reaction Al(CH3)* + H* → Al* + CH4* on Al-terminated γ-TiAl(110) by optB88-vdW//rev-vdW-DF2 (remark: this method puts whole depositions too far uphill) → reaction energy (each species adsorbed separately) 0.96 eV
gas-phase dissociative electron attachment e⁻ + BH(OMe) → BH + OCH3⁻ by ωB97M-V//ωB97X-D3(BJ) (remark: not checked against measurements) → thermochemical threshold energy at 0 K 3.53 eV
silicon, Sb–N defect pair (Sb$_\text{Si}$–N$_\text{i}$), charge 0, Cs symmetry, local vibrational mode: the 2nd highest of 3 by r2SCAN → harmonic wavenumber 666 cm-1, harmonic wavenumber (64-site cell, one k-point) 679 cm-1, harmonic wavenumber (¹⁵N in place of ¹⁴N at the defect's N) 653 cm-1, harmonic wavenumber (³⁰Si in place of ²⁸Si at a Si 1.74 Å from the defect's N) 660 cm-1
H-covered Si(001)-2×1, strained by −3.0% in its plane, neutral Ge atom on Si's site, 2.22 nm² cell by rev-vdW-DF2//r²SCAN+rVV10 (remark: r2SCAN+rVV10 missed its lab check) → segregation energy from the ninth atomic layer to the top atomic layer (negative if favourable) 0.06 eV, segregation energy from the ninth atomic layer to the second atomic layer (negative if favourable) -0.02 eV, segregation energy from the ninth atomic layer to the third atomic layer (between the dimer rows) (negative if favourable) -0.03 eV, segregation energy from the ninth atomic layer to the third atomic layer (under a dimer row) (negative if favourable) 0.01 eV, segregation energy from the ninth atomic layer to the fourth atomic layer (between the dimer rows) (negative if favourable) -0.04 eV, segregation energy from the ninth atomic layer to the fourth atomic layer (under a dimer row) (negative if favourable) 0.03 eV
amorphous Ga-Zn-O with Ga:Zn = 5:1, Ga atom (neighbours O at 1.89, 1.90 and 1.99 Å; nearest metal Ga at 2.97 Å; 1.96 Å from the defect) with the most spin in its sphere at an O vacancy holding one H (charge 0; as H on metal; the missing O was bonded to 2 Ga and 1 Zn; nearest metals Ga at 1.9 Å, Ga at 2.0 Å, Zn at 2.3 Å, Ga at 3.2 Å and Ga at 3.3 Å) by HSE06 on r²SCAN geometries (remark: a learned potential made the glass; it may ionize in a larger cell; this form is never the stable one in HSE06) → net s spin on the atom (in its PAW sphere) 0.249 electrons, net p spin on the atom (in its PAW sphere) 0.140 electrons, net d spin on the atom (in its PAW sphere) -0.001 electrons
amorphous SiO$_2$ surface with an OH density of 4.1 nm⁻², MoOCl4 adsorbed on a full inhibitor layer of bis(dimethylamino)dimethylsilane (bound by SiMe2(NMe2)2 + H* → SiC4H12N* + C2H7N; 2.1 per nm²), supercell area of 1.45 nm² by rev-vdW-DF2//r²SCAN+rVV10 (remark: not checked against measurements; one patch of a glass that a learned potential made; the adsorbed precursor is ionized, so this holds only at about one per cell; the slab has a lower form) → molecular adsorption energy (negative if bound) -0.81 eV
Ti(OH)$_3$-NHTi(OH)$_3$ + HF$_2$⁻ reaction in water (Ti–N cleavage, cluster model of an oxidized Ti nitride surface), 3 additional explicit water molecules, 1 M etchant, pathway in which the metal first binds the incoming group by ωB97M-V/C-PCM//B3LYP-D4 (remark: this method missed its lab check; the metal has fewer neighbors than in many solids, so may react far more easily than its film; the metal may hold too few waters; ωB97M-V's barriers on metals are below measured ones; forms with a further bridge, which can be much lower, were left out) → Gibbs energy barrier at 25 °C (largest rise from the reactants or any minimum reached first) 27.2 kJ/mol, log10 of the Eyring rate per bond in s⁻¹ (25 °C, 1 mol/L of etchant) 8.0
surface reaction C5H4(C2H5)* + O* → cyclo[C(CHCH$_3$)CHCHCHCH]* + OH* on the (0001) facet of Ru by harmonic transition-state theory on r²SCAN+rVV10//rev-vdW-DF2 (remark: the same calculation in rev-vdW-DF2 missed its lab check on barriers) → log10 of the forward rate constant in s⁻¹ (200 °C, per site at unit coverages) -0.7, log10 of the forward rate constant in s⁻¹ (300 °C, per site at unit coverages) 1.7, log10 of the forward rate constant in s⁻¹ (400 °C, per site at unit coverages) 3.4, log10 of the backward rate constant in s⁻¹ (300 °C, per site at unit coverages) 2.6
beta-Ga2O3 [C2/m], Ta on Ga's site, octahedral Ga site, charge +2, no free-carrier scattering, 1e20 defects/cm³ by PBEsol (partly with r²SCAN force constants) + T-matrix and Boltzmann transport (remark: the same calculation in r2SCAN missed its lab check on dopants that give free carriers) → mean phonon-defect scattering rate from the mass change alone (1.5 THz) 2.0 ns⁻¹, mean phonon-defect scattering rate from the mass change alone (2 THz) 12 ns⁻¹, mean phonon-defect scattering rate from the mass change alone (3 THz) 73 ns⁻¹, mean phonon-defect scattering rate from the mass change alone (4 THz) 48 ns⁻¹, mean phonon-defect scattering rate from the mass change alone (6 THz) 22 ns⁻¹
gaseous Hf(vinyl)(OMe)3, name: trimethoxo(vinyl)hafnium by r²SCAN-D4//ωB97X-D3(BJ) (remark: not checked against measurements) → vertical ionization energy 8.60 eV, adiabatic ionization energy 7.94 eV
gas-phase dissociative ionization e⁻ + Rh(acac)3 → Rh(acac)2 + acac⁺ (rearranged) + 2 e⁻, acac: acetylacetonato by PBE0-D3(BJ)//ωB97X-D3(BJ) (remark: not checked against measurements) → thermochemical threshold energy at 0 K 11.22 eV
Sc(Me-amd)Cp2 adsorbed on Al/Sc-terminated Al3Sc(111), Me-amd: N,N'-dimethylacetamidinate by RPBE//rev-vdW-DF2 (remark: the same calculation in rev-vdW-DF2 missed its lab check) → adsorption energy (negative if bound) 0.13 eV, formation energy (against Sc(s), CH4(g), NH3(g) and H2(g)) 15.22 eV
a bilayer of WSSe (Se-W-S from the bottom) on MoSSe (Se-Mo-S from the bottom) midway between AbA BaB and AbA CbC stacking, sites lettered from the bottom, anions in capitals, strained to a common lattice by optB86b-vdW (remark: not checked against measurements; sensitive to the choice of valence shells) → energy relative to AbA BaB stacking 22.83 meV per unit cell, interlayer spacing between the facing atomic planes 3.250 Å
the gas-phase reaction Sn(OtBu)2 → Sn(OH)(OtBu) + Me2C=CH2 by r²SCAN-D4//PBE0-D3(BJ) (remark: not checked against measurements) → reaction enthalpy at 298 K 59.6 kJ/mol
P21/c monoclinic HfO$_2$ with 6.25% Y and 3.12% Ce cation-site substitution and 1.56% compensating O-site vacancies, zero pressure, one Hf$_{29}$Y$_2$CeO$_{63}$ SQS by r2SCAN → shortest edge of the pseudocubic cell 5.144 Å, middle edge of the pseudocubic cell 5.204 Å, longest edge of the pseudocubic cell 5.312 Å
bare Ir(111), adsorbed product of the step Hf(NMe2)4 → Hf(NMe2)3* + NMe2*, coverage 0.98 per nm² by r²SCAN on r²SCAN+rVV10 geometries (remark: the product may have lower forms) → work function with the adsorbate 3.29 eV
ScAl7N8 [Cm], B on Al's site, an ordered alloy, on the 4b site with 4 N neighbours at a mean 1.89 Å, in the growth that favours it most, with chemical potentials relative to the elements of -1.72 eV for B and -2.23 eV for Al by r²SCAN with HSE06 band edges (remark: the host itself is unstable; the chemical potentials are unsure; not checked against measurements) → formation energy with Fermi level at valence band top (charge 0) 2.12 eV, formation energy with Fermi level at valence band top (charge -1) 7.40 eV, formation energy with Fermi level at valence band top (charge -2) 13.30 eV, formation energy with Fermi level in mid gap 2.12 eV
fcc Cu Σ13 (320)[001] symmetric tilt GB with C at the boundary, interstitial occupancy, solute areal density of 1.45×10¹⁴ cm⁻² by LAK + Landauer transport (remark: the same calculation in r2SCAN missed its lab check on pure metals' clean boundaries; may not be converged) → specific resistance added to the clean boundary's 0.192 fΩ m², specific resistance 0.312 fΩ m², mean electron reflection probability 26.6 %, Landauer conductance per area 0.8533 ×10¹⁵ S/m²
O interstitial in an amorphous Ga-Zn mixed oxide (Ga:Zn = 1:1 by moles of metal), at a site where it rests at charge 0 as a peroxide ion, with O bonded to Zn at 1.99 Å, Ga at 2.01 Å, and O bonded to Ga at 1.89 Å, Fermi level at the conduction band minimum, against ½O2 by HISS (remark: a learned potential made the glass; not checked against measurements, and a related check on crystals missed; a single hole may be bound too weakly; one site in one model; includes a lasting rearrangement of the glass) → formation energy (charge -1) -0.42 eV
fcc Ir(111)/hcp Re(0001)/fcc Ir(111) heterostructure with an Re thickness of 4 atomic planes, layer sequence from the bottom, maximum strain of 1%, close-packed rows unrotated, leads aligned with each other by PBEsol + Landauer transport (remark: the same calculation in r2SCAN missed its lab check on sharp joins of pure metals; an idealized interface) → specific resistance 0.967 fΩ m², mean electron reflection probability 64.5 %, Landauer conductance per area 0.6676 ×10¹⁵ S/m²
amorphous InGaZnO4 of low density (5.24 g/cm³), H atom (of a hydroxyl; nearest O at 0.977 and 1.99 Å; its O has Zn at 2.03 Å (which has 5 O), In at 2.14 Å (3 O)) at interstitial H (charge -1; as a hydroxyl; nearest metals Zn at 2.5 Å, Ga at 2.5 Å, In at 2.6 Å, In at 2.7 Å and Zn at 3.0 Å) by r2SCAN (remark: such values missed their lab check, which had only other elements; a learned potential made the glass; metals trap two of the electrons, and in HSE06 such forms are almost never as stable as charge +1; includes a lasting rearrangement of the glass) → quadrupole coupling C_Q of ²H 0.259 MHz, field-gradient asymmetry η 0.01
monoclinic HfO2 [P21/c], C on O's site next to interstitial H, on the O site with 3 Hf neighbours at a mean 2.08 Å, net spin 1 μB at charge +2 and 0 μB at charge +1 by DD-r²SCAN (remark: it has rearranged away from the named sites; one charge is never the lowest (negative U); the host also self-traps holes; such values missed their lab check) → emission width at 0 K (hole capture at charge +1) 0.56 eV
amorphous phase of In-Ga-Zn-O with 5:1:6 cation stoichiometry, Ga atom (bonded to 4 O at 1.82 to 1.86 Å), sample 3, generated by quenching, no defect introduced by LAK on r²SCAN geometries (remark: such values missed their lab check; a learned potential made the glass) → quadrupole coupling C_Q of ⁷¹Ga 11.8 MHz
otherwise H-terminated Si(001)-(2×1), reaction SiH2Cl2(g) → SiH2Cl* + Cl* (dissociative adsorption; SiH2Cl goes to the C atom and Cl to the Si atom) at the two atoms of one dimer (bare Si and bare C), surface supercell of 2.36 nm² by transition-state theory on ωB97M-V//r²SCAN+rVV10 (remark: r2SCAN+rVV10 missed its lab check on barriers) → log10 of the rate of crossing the barrier in s⁻¹ (from the gas at 1 Torr, per free site, 400 °C) 4.2, log10 of the rate of crossing the barrier in s⁻¹ (from the gas at 1 Torr, per free site, 600 °C) 3.7, log10 of the rate of crossing the barrier in s⁻¹ (from the gas at 1 Torr, per free site, 800 °C) 3.3, log10 of the rate of crossing the barrier in s⁻¹ (from the gas at 1 Torr, per free site, 1000 °C) 3.1, log10 of the rate constant of crossing the barrier in s⁻¹ (from the adsorbed state, 400 °C) 11.4, log10 of the rate constant of crossing the barrier in s⁻¹ (from the adsorbed state, 600 °C) 11.5